DFT results

- orthorhombic magnesium tantalum oxide Mg3TaO4 [#65]: r²SCAN enthalpy of formation -2.39 eV per atom
- WCrCo6 [Pmm2]: r²SCAN (remark: doubtful) enthalpy of formation 0.13 eV per atom
- monoclinic CdCsSbP2 [#12]: r2SCAN+D3(BJ) (remark: doubtful: it includes the strain energy of another functional's geometry) enthalpy of formation -0.24 eV per atom
- tetragonal magnesium manganese selenide MgMnSe2 [#115]: LDA (remark: doubtful: it includes the strain energy of another functional's geometry) enthalpy of formation -0.57 eV per atom
- La2PbSnO6 [R3]: r²SCAN enthalpy of formation -2.64 eV per atom
- monoclinic AlCo3WMo2Ge2 [#6]: r²SCAN enthalpy of formation 0.05 eV per atom
- rhombohedral radium lead chloride RaPbCl6 [#148]: MS1 enthalpy of formation -1.38 eV per atom
- BaSrAl2F10 [C2]: PET-MAD-S 1.6 (machine-learned potential) enthalpy of formation -4.00 eV per atom
- Ca3Al3Sn2NbO14 [P321]: HSE06 (remark: doubtful: it includes the strain energy of another functional's geometry) enthalpy of formation -2.67 eV per atom
- orthorhombic ordered Ga0.4Al0.6As0.8Sb0.2 [#44]: AM05 (remark: doubtful: it includes the strain energy of another functional's geometry) enthalpy of formation -0.29 eV per atom
- tetragonal ordered TiCoPdGa0.5Al0.5 [#115]: PBEsol enthalpy of formation -0.58 eV per atom
- orthorhombic ordered Y2Si0.5Ge0.5S [#65]: PET-OMat-S (machine-learned potential) enthalpy of formation -1.48 eV per atom
- orthorhombic Hf-Ir-Ni compound Hf2Ir3Ni3 [#47]: r²SCAN enthalpy of formation -0.69 eV per atom
- cubic Cr-Co compound Cr3Co [#223]: OFR2 (remark: doubtful) enthalpy of formation 0.08 eV per atom
- tetragonal niobium sulfide Nb5S2 [#139]: rev-vdW-DF2 enthalpy of formation -0.65 eV per atom
- WAsBi [I4/mmm]: LDA (remark: doubtful: it includes the strain energy of another functional's geometry) enthalpy of formation 0.16 eV per atom
- orthorhombic magnesium silver fluoride Mg2AgF5 [#63]: HSE06 enthalpy of formation -3.01 eV per atom
- Y2Pd6Al [C2/m]: MACE-MPA-0 (machine-learned potential) enthalpy of formation -0.87 eV per atom
- orthorhombic ordered Mg0.4Zn0.6S0.4Se0.6 [#44]: WC enthalpy of formation -0.94 eV per atom
- orthorhombic Hf-Fe-Co compound Hf4Fe3Co [#47]: PBEsol enthalpy of formation -0.38 eV per atom
- monoclinic titanium chromium niobium carbide TiCrNb2C4 [#12]: MACE-MPA-0 (machine-learned potential) enthalpy of formation -0.47 eV per atom
- rhombohedral lithium bismuth niobium oxide LiBi2NbO6 [#146]: r²SCAN enthalpy of formation -2.05 eV per atom
- monoclinic HgAg2SiSe2Te2 [#6]: TM (remark: doubtful: it includes the strain energy of another functional's geometry) enthalpy of formation -0.07 eV per atom
- monoclinic ordered W0.25Mo0.75P1.5Sb0.5 [#8]: r²SCAN enthalpy of formation -0.30 eV per atom
- WHf4C5 [R3m]: PBEsol enthalpy of formation -0.18 eV per atom
- triclinic Cd3P2O8 [#2]: r²SCAN enthalpy of formation -2.03 eV per atom
- orthorhombic zirconium magnesium nitride Zr2MgN [#63]: HSE06 enthalpy of formation -0.95 eV per atom
- Mg4Ta2O9 [P321]: r²SCAN (remark: doubtful: it includes the strain energy of another functional's geometry) enthalpy of formation -3.01 eV per atom
- monoclinic Cu-Al compound Cu2Al [#15]: PET-OMAD-S (machine-learned potential) enthalpy of formation -0.22 eV per atom [experimental value: Cu2Al (γ): formation enthalpy -68.9 kJ/mol, or -0.238 eV/atom]
- PbMgSSe [R-3m], R3m order with 12% unlike pairs: SevenNet-0 (machine-learned potential) enthalpy of formation -0.89 eV per atom
- trigonal AlGeP [#156]: PET-OMat-S (machine-learned potential) enthalpy of formation -0.36 eV per atom
- monoclinic calcium magnesium germanide Ca3MgGe6 [#6]: r²SCAN enthalpy of formation -0.28 eV per atom